DFT results

formula; space group; system; method; remark; result
C11b Cr2Al; -; -2% axial strain in the [100] direction; PET-OMat-S (machine-learned potential); without LO-TO splitting; highest zone-center phonon frequency 375 cm-1
BeHgZn3S3Te2; Cm; -; r2SCANh; -; calculated smallest direct gap 1.617 eV
NiAu4In; P4/mmm, no. 123; -; PBEsol+DMFT; -; "largest lasting moment of a d shell in the paramagnet 0.354 μB; largest instantaneous moment of a d shell 1.009 μB; mass enhancement of the quasiparticles 1.725"
Ti3S5Te; P31m, no. 157; -; rVV10; -; lowest optical phonon at the zone centre (negative if imaginary) 93.72 cm⁻¹
KIrSe2; R-3m, no. 166; -; BLYP; -; formation energy -0.65 eV/atom
Nb2V3Fe; R-3m; +3% biaxial strain in the (0001) plane; r2SCAN; -; volume 14.8 Å³/atom
SnPtSe4; Imma, no. 74; -; LDA; -; formation energy -0.37 eV/atom
Au3Ag2; Immm, no. 71; -; PBEsol; -; density of states within about 0.2 eV of the Fermi level 0.266 states/eV per atom